{"compound": "α-aluminum oxide", "space_group": "No. 167", "system": "platinum dopant on an aluminum site, charge +2, spin 1/2, about C1 symmetry, nucleus: O with 4 Al at 1.85 to 2.00 Å, 3.49 Å from the atom with the most spin", "method": "r2SCAN on HSE06 geometries", "¹⁷O CQ [MHz]": 1.77, "spin density integrated over the atom's Voronoi cell [electrons]": 0.038}
{"compound": "monoclinic hafnia", "system": "complex formed by a carbon dopant on an oxygen site and a silicon dopant on a hafnium site, charge -1, spin 1/2, on the O site with 4 Hf at a mean 2.20 Å, about C1 symmetry, nucleus: O with 3 Hf at 2.06 to 2.11 Å, 2.56 Å from the atom with the most spin", "method": "r2SCAN on HSE06 geometries", "remark": "this charge is never the stable one", "¹⁷O CQ [MHz]": 1.49, "spin density integrated over the atom's Voronoi cell [electrons]": 0.082}
{"compound": "monoclinic zirconium dioxide", "system": "chromium dopant on a zirconium site, charge -2, spin 2, about C1 symmetry, nucleus: O with 1 Cr at 2.12 Å and 3 Zr at 2.14 to 2.25 Å, 2.12 Å from the atom with the most spin", "method": "r2SCAN on HSE06 geometries", "¹⁷O CQ [MHz]": -1.05, "spin density integrated over the atom's Voronoi cell [electrons]": 0.024}